Computed values

[r2SCAN] ordered inverse spinel magnesium orthostannate (P4_122): formation energy = -2.5 eV atom⁻¹
[r2SCAN] cubic O1 Sc3 Zr1 (Pm-3m), ISPIN = 1: formation energy = -1.2 eV atom⁻¹
[r²SCAN+U] tetragonal Fe2 Ge1 Na2 O6 (P4_3): formation energy = -1.8 eV atom⁻¹
[r2SCAN] tetragonal Co1 Os1 V2 (P4/mmm): formation energy = -0.3 eV atom⁻¹